First-principles data

PBEsol gives tetragonal Sc2AsPO8 (I-4m2) a compression modulus of 160 GPa.
SevenNet-0 (machine-learned potential) predicts that rhombohedral WMoZrHf3N6 (R3) has a compression modulus of 253 GPa.
r2SCAN predicts that tetragonal In3P2As (I-4m2) has a compression modulus of 65 GPa.
PBE gives tetragonal TiZrHfSiO8 (I-4m2) a compression modulus of 200 GPa.
PBE predicts that SnGe2SeTe2 (P3m1) has a compression modulus of 32 GPa.
PBE predicts that monoclinic Ga2Al2AsPSb2 (Pm) has a compression modulus of 56 GPa.
MACE-MPA-0 (machine-learned potential) predicts that rhombohedral Al4InY3O12 (R3) has a compression modulus of 174 GPa.
MACE-MPA-0 (machine-learned potential) gives triclinic In6PNAs2Sb2 (P1) a compression modulus of 55 GPa.